Computed values

We ran harmonic transition-state theory on r2SCAN+rVV10//rev-vdW-DF2 on the reaction Ru(cymene)(chd)* → Ru(cyclo[CH2CHCHCHCHCH])(cymene)* + H* on Ru(10-15) (chd: 1,3-cyclohexadiene, cymene: p-cymene) (remark: the same calculation in rev-vdW-DF2 missed its lab check on barriers) and found that its log₁₀ of the forward rate constant k_f (s⁻¹) at 200 °C is 13.0, its log₁₀ of the forward rate constant k_f (s⁻¹) at 300 °C is 13.1, its log₁₀ of the forward rate constant k_f (s⁻¹) at 400 °C is 13.1, its log10 of the reverse rate constant in s⁻¹ at 300 °C, per site at unit coverages is 6.5 and its reactive sticking coefficient at 300 °C (log10) is 0.0.